Compound; Space group; System; Functional; Hole mass (harmonic mean over directions) [m_e]
ordered Mg₀.₂₅Cd₀.₂₅Zn₀.₅O; P3m1, No. 156; SL with (m, n) = (1, 1); PW91; 0.571